amorphous InGaZnO₄ quenched at 3 K/ps, O atom (neighbours Ga at 1.81 Å (which has 4 O), Ga at 1.89 Å (6 O), In at 2.22 Å (6 O); 2.7 Å from the defect) at interstitial H (charge -1; as H on metal; nearest metals Zn at 1.6 Å, Ga at 2.0 Å, Zn at 2.2 Å, Zn at 2.8 Å and Ga at 2.9 Å) by HSE06 on r2SCAN geometries (remark: such values missed their lab check; a learned potential made the glass; usually not the lowest form at this charge) -> NQCC C_Q for ¹⁷O 5.83 MHz, quadrupolar asymmetry 0.86